DFT results

| crystal | system | method | remark | ΔE_B N 1s relative to ZrCp(NMe2)3 in the gas phase, N with 2 C and Zr neighbours, averaged over 3 atoms [eV] |
|---|---|---|---|---|
| SiO2 (amorphous, dried, strained and exposed Si, free OH: 1.4/nm²) | N atom (in C9H17N2Zr; bonded to 2 C and Zr; N-C 1.44 to 1.45 Å, N-Zr 2.05 Å) of reacted ZrCp(NMe2)3 (split into C9H17N2Zr (on O) and C2H6N (on Si)), coverage 0.69 × 10¹⁴ cm⁻² | PBEsol ΔSCF on r²SCAN+rVV10 geometries | not checked against measurements; one small patch, and a learned potential made the glass; the surface is metastable, as it has a lower form; other products may be lower | 0.09 |